First-principles data

1. KCuTe$_3$ [P2$_1$/m]: r2SCAN+rVV10 (remark: the crystal is unstable) energy given off on taking up O2 5.78 eV per molecule
2. CuSe [P2$_1$/c]: r2SCAN+rVV10 (remark: the crystal is unstable) energy given off on taking up O2 3.41 eV per molecule
3. YScS$_3$ [Pnma]: r2SCAN (remark: the crystal is unstable) energy given off on taking up O2 5.75 eV per molecule
4. KIn$_5$S$_8$ [C2/m]: r2SCAN energy given off on taking up O2 4.39 eV per molecule, mass that the first step takes up as O2 3.7 %
5. TlIn$_5$S$_8$ [C2/m]: r2SCAN energy given off on taking up O2 4.01 eV per molecule, mass that the first step takes up as O2 12.4 %
6. Cu2Se [C2/m]: r2SCAN+rVV10 (remark: the crystal is unstable) energy given off on taking up O2 3.92 eV per molecule
7. cubic perovskite LaCuO$_3$: r2SCAN energy given off on taking up O2 0.00 eV per molecule, mass that the first step takes up as O2 0.0 %
8. K2ZnSb2Te5 [P21/m]: HSEsol (remark: the crystal is unstable) energy given off on taking up O2 4.46 eV per molecule
9. SbAsS$_3$ [P2$_1$/c]: r2SCAN (remark: the crystal is unstable) energy given off on taking up O2 3.83 eV per molecule
10. Cu$_3$NbTe$_4$ [P3m1]: r2SCAN+rVV10 (remark: the crystal is unstable) energy given off on taking up O2 7.99 eV per molecule
11. Cu$_3$Zn$_2$Ga$_3$S$_8$ [P$\bar{4}$]: r2SCAN (remark: the crystal is unstable) energy given off on taking up O2 4.08 eV per molecule
12. Li$_2$MgAs$_2$ [Cmc2$_1$]: r2SCAN+rVV10 (remark: the crystal is unstable) energy given off on taking up O2 10.25 eV per molecule
13. InGaS$_3$ [Cc]: r2SCAN (remark: the crystal is unstable) energy given off on taking up O2 4.44 eV per molecule
14. TcAs4 [P-1]: HSE06 energy given off on taking up O2 3.94 eV per molecule, mass that the first step takes up as O2 15.1 %
15. KGaSe$_2$ [I$\bar{4}$m2]: r2SCAN+rVV10 (remark: the crystal is unstable) energy given off on taking up O2 4.69 eV per molecule
16. ZnTiN$_2$ [Pmc2$_1$]: r2SCAN energy given off on taking up O2 6.06 eV per molecule, mass that the first step takes up as O2 34.0 %